Calculated properties

Formula; Space group; Functional; Computed E_g [eV]
Zr2Ru3In; P4/mmm, no. 123; HISS+SOC; 0.00